HfO2 in the tetragonal P42/nmc structure with Mg replacing 3.12% of the cations, charge-balanced by vacancies on 1.56% of the O sites, epitaxially strained to the (111) plane of the polar phase at +2% biaxial strain, in its own lowest-energy orientation, single Hf31MgO63 SQS / r2SCAN+rVV10 (remark: the tetragonal cell is distorted, and is tetragonal only on average) / mean Born effective charge of Mg 2.27 e / mean Born effective charge of Hf 5.16 e / mean Born effective charge of O -2.57 e
ZrO2 in the tetragonal P42/nmc structure with Mg replacing 6.25% of the cations, charge-balanced by vacancies on 3.12% of the O sites, zero external stress, random alloy modelled by one Zr30Mg2O62 SQS / r2SCAN+rVV10 / mean Born effective charge of Mg 2.27 e / mean Born effective charge of Zr 5.36 e / mean Born effective charge of O -2.67 e